Calculations on Cr3Ni (No. 223) (+0.5% biaxial strain in the (001) plane) with MEAM (force field) yield an average volume per atom of 12.2 Å3/atom.